Computed values

MoCl3 + GeH3Cl abstraction channel of the gas-phase MoCl4 + GeH3 reaction / ωB97X-D3(BJ) / entropy change from the separated reactants to the quartet transition state at 298 K and 1 bar: -156.0 J/(mol K) / ZPE contribution to the activation enthalpy ΔH‡ from separated reactants, quartet path: 10.4 kJ mol⁻¹
gas-phase protolysis Pt(acac)2 + H2O2 → Pt(acac)(OOH) + Hacac, Hacac: acetylacetone (enol), acac: acetylacetonate / ωB97X-D3(BJ) / molar activation entropy from infinitely separated reactants along the singlet reaction path at 1 bar and 298 K: -153.3 J/(mol K) / zero-point energy correction to the activation enthalpy from separated reactants (singlet pathway): -4.0 kJ mol⁻¹
gas-phase reaction of tetracarbonyl(cyclopentadienyl)tantalum with CH3OH to form Ta(CH3O)(CO)4 and cyclopentadiene / ωB97X-D3(BJ) / molar activation entropy from infinitely separated reactants along the singlet reaction path at 1 bar and 298 K: -163.9 J/(mol K) / zero-point energy correction to the activation enthalpy from separated reactants (singlet pathway): -10.5 kJ mol⁻¹
gas-phase protolysis SiH3N(CH3)2 + HN(CH3)2 → SiH2(N(CH3)2)2 + H2 / ωB97X-D3(BJ) / molar activation entropy from infinitely separated reactants along the singlet reaction path at 1 bar and 298 K: -177.7 J/(mol K) / zero-point energy correction to the activation enthalpy from separated reactants (singlet pathway): -5.7 kJ mol⁻¹
the gas-phase oxidative addition CoH(PF3)3 + Si2H6 → CoH(SiH3)2(PF3)3 / ωB97X-D3(BJ) / molar activation entropy from infinitely separated reactants along the singlet reaction path at 1 bar and 298 K: -182.7 J/(mol K) / zero-point energy correction to the activation enthalpy from separated reactants (singlet pathway): 5.9 kJ mol⁻¹
protolytic elimination of H2 from SiH2Cl2 + PH3 to form PH2SiHCl2 in the gas phase / ωB97X-D3(BJ) / molar activation entropy from infinitely separated reactants along the singlet reaction path at 1 bar and 298 K: -146.0 J/(mol K) / zero-point energy correction to the activation enthalpy from separated reactants (singlet pathway): -2.7 kJ mol⁻¹
gas-phase protolysis Pt(CH3)3Cp + HCOOH → Pt(HCOO)(CH3)3 + CpH / ωB97X-D3(BJ) / molar activation entropy from infinitely separated reactants along the singlet reaction path at 1 bar and 298 K: -189.2 J/(mol K) / zero-point energy correction to the activation enthalpy from separated reactants (singlet pathway): -8.7 kJ mol⁻¹
gas-phase protolysis SiH(N(CH3)2)3 + HI → SiI(N(CH3)2)3 + H2 / ωB97X-D3(BJ) / molar activation entropy from infinitely separated reactants along the singlet reaction path at 1 bar and 298 K: -156.2 J/(mol K) / zero-point energy correction to the activation enthalpy from separated reactants (singlet pathway): 11.2 kJ mol⁻¹